Formula & System & Theory & Shortest As(adsorbate)-Cu(surface) bond length [Å] \\
\hline
adsorbed AsH$_{3}$ on bare Cu(111) & undissociated, 1.14 molecules/nm² & rev-vdW-DF2 & 2.41 \\